Simulation summary

With DFT (PBEsol), we obtain for Mg5HgS6 (P3m1) a hole conductivity effective mass (directional harmonic mean) of 0.487 mₑ. With DFT (LDA), we obtain for ZrTiPb2O6 (P4/mmm) (pressure: 4.5 GPa) a hole conductivity effective mass (directional harmonic mean) of 0.421 mₑ. Calculations on TiSrN2 (P4/nmm) (pressure: 10 GPa) with DFT (r2SCAN) yield a hole conductivity effective mass (directional harmonic mean) of 0.396 mₑ. With DFT (PBEsol), we obtain for GaInO3 (Cm) (remark: doubtful) a hole conductivity effective mass (directional harmonic mean) of 5.371 mₑ.